Calculated properties

MACE-MPA-0 (machine-learned potential) run on Hf5Ti2C7 (space group P-1), B substituting for C (site 2 of 4), 1 in 14 finished: substitution energy = 1.63 eV